Calculated properties

Formula; Space group; System; Theory; Remark; Result; experiment
wolframite-type ScNbO4; P2/c; -; r2SCAN meta-GGA; -; formation enthalpy -3.36 eV per atom; -
ferruccite (NaBF4); Cmcm; -; r2SCAN+rVV10; -; net magnetization 0.00 μB per atom; -
MgRh4Ir4; I4/mmm; wavelength: 633, thickness: 10; DFT (PBEsol); -; "minimum ħω_p over polarizations 4.03 eV; ratio of the two largest principal plasma energies (smaller/larger) 0.77; power reflection coefficient at 633 nm 74 %; plasmonic FOM (−Re ε/Im ε) at 633 nm 0.68; L* value 88; a* value 1"; -
ordered CaTa0.5Nb0.5N2; R-3m; -; r2SCAN+rVV10, for the best-conducting or the mean polarisation; -; lowest plasmon energy for the most conductive or the average polarisation 1.86 eV; -
Na2CaHfO4; Cm; -; r2SCAN meta-GGA; -; formation enthalpy -2.87 eV per atom; -
NaSr2SbO; P4/mmm; -; DD-RSH-CAM with spin-orbit coupling; -; theoretical E_gap 1.10 eV; -
CaMgPd2; P4/mmm; -; r2SCAN meta-GGA; -; formation enthalpy -0.65 eV per atom; -
Zn2SiO4; I-42m; -; HSE06 hybrid DFT; -; net magnetization 0.00 μB per atom; -
rhombohedral BiI3; -; -; DD-r2SCANH with spin-orbit coupling; -; theoretical E_gap 2.26 eV; band gap = 1.7 eV (direct)
Cs2In3; I4/mmm; -; r2SCAN+rVV10; -; net magnetization 0.00 μB per atom; -
Na2AuBi; Cmcm; -; r2SCAN, Reuss's bound at 300 K; -; Reuss bulk modulus KR at 300 K (r2SCAN) 22 GPa; -
antiperovskite SrPt3P; -; -; r2SCAN, for the best-conducting or the mean polarisation; above a zero of ε1 at 0.59 eV that is too damped to count; lowest plasmon energy for the most conductive or the average polarisation 13.89 eV; -
Th2TcN3; Immm; -; r2SCAN meta-GGA; the magnetic order is undecided; net magnetization 0.00 μB per atom; -
YBe2Al2; I4/mmm; -; DFT (PBEsol); -; "average linear CTE at 300 K from full quasi-harmonic PBEsol calculations 11.0 10⁻⁶/K; degree of compensation of positive thermal expansion by NTE modes at T = 300 K, calculated with PBEsol 0.0 %"; -
LaAgMo2O8; I-4; -; B3LYP; -; formation enthalpy -2.38 eV per atom; -
ordered TlI0.5Br0.5; Fm-3m; -; rev-vdW-DF2; -; formation enthalpy -0.73 eV per atom; -